Simulation summary

F on O's site in amorphous Ga-Zn oxide (Ga:Zn = 1:1), at an O site originally bonded to Ga at 1.79 Å, Zn at 1.90 Å, Zn at 1.95 Å, Fermi level at the conduction band minimum, against ½F2 and ½O2 by DD-PBE0 (remark: a learned potential made the glass; not checked against measurements; one site in one model; includes a lasting rearrangement of the glass) -> formation energy of the defect in the -1 charge state -0.11 eV
gaseous Zr(C12H20N)(C7H7) (C12H20N has SMILES CC(C)(C)c1ccc(C(C)(C)C)[n-]1, C7H7 has SMILES C1=CC=C[CH-]C=C1), from the crystal with space group P21/c, 4 formula units per primitive cell by rev-vdW-DF2 -> total dipole moment 2.27 D, mean r(Zr–N) 2.375 Å, mean r(Zr–C) 2.409 Å
the reaction CCCHO* → CHCC* + O* on Cu(111) by harmonic transition-state theory on RPBE//rev-vdW-DF2 -> log10(kf/s⁻¹) at 200 °C -7.5, log10(kf/s⁻¹) at 300 °C -4.1, log10(kf/s⁻¹) at 400 °C -1.8, log10 of the reverse rate coefficient in s⁻¹ per surface site at 300 °C, for unit coverages of the reacting species 5.8
adsorbed Bi cluster of size n = 6 on Mo(110), unreacted with the surface by RPBE (remark: the same calculation in r2SCAN+rVV10 missed its lab check) -> energy of the heaped or upright form less the flat-lying form 4.14 eV
bare wurtzite ZnO(10-10), ordered monolayer of the phosphonic acid C4H11O3P (R-PO(OH)2 → RPO3H* + H*, R = butyl, H* on a surface anion), areal density 2.39 nm⁻², 2-molecule supercell by optB88-vdW on rev-vdW-DF2 geometries (remark: this kind of calculation missed its lab check; such changes were mostly too negative; protons moved, so the layer isn't quite the equation's product) -> vacuum level shift ΔE_vac on coating, excluding band bending -0.44 eV
zinc-blende SiGe, (V_{Si} + Ga_{Si}) complex, ordered-alloy cell, N↑ − N↓ equivalent to 0 μB with defect charge +1 and 1 μB with defect charge 0 by HISS (remark: the same atoms are lower as another defect; such values missed their lab check) -> relaxation energy in charge state +1, from the equilibrium geometry of charge state 0 0.11 eV, Huang–Rhys factor S for relaxation in charge state +1 from the geometry of charge state 0 8.8, ħΩ (charge +1, +1/0 configuration coordinate) 12 meV, relaxation energy in charge state 0, from the equilibrium geometry of charge state +1 0.13 eV, Huang–Rhys factor S for relaxation in charge state 0 from the geometry of charge state +1 9.9, ħΩ (charge 0, +1/0 configuration coordinate) 13 meV
the reaction CH3OH* → CH3O* + H* on Si-terminated tetragonal WSi2(112) by RPBE//rev-vdW-DF2 -> activation energy from the adsorbed reactant 0.51 eV, transition-state energy referenced to the vapor-phase reactant 0.30 eV
a single Ru adatom on W(110) with Al in a quarter of its top layer by r²SCAN+rVV10 (remark: this method missed its lab check on metal adatoms; the added element's arrangement is assumed) -> energy of adsorption from the free atom (negative for stable adsorption) -6.302 eV